{"compound": "K2NiF4-type La2NiO4", "system": "+1.5% uniaxial deformation along [001]", "method": "DFT (r2SCAN)", "remark": "not the ground state", "lattice parameter a [Å]": 3.866, "lattice constant c [Å]": 12.67, "density ρ [g/cm^3]": 7.021, "average nearest-neighbor distance ⟨dNN⟩ [Å]": 2.145, "shortest Ni nearest-neighbour distance [Å]": 1.933, "first-shell Ni bond distance (max.) [Å]": 1.933, "experiment": "unstrained La2NiO4 (Fmmm): density = 7.02 g/cm³ (powder, 298 K, from literature cell parameters, X-ray density); unstrained La2NiO4 (K2MgF4 type, I4/mmm): a = 3.855, c = 12.652 Å"}
{"compound": "perfluoronaphthalene (C10F8)", "system": "+0.8% uniaxial deformation along [010]", "method": "rev-vdW-DF2", "theoretical band-gap energy [eV]": 3.0}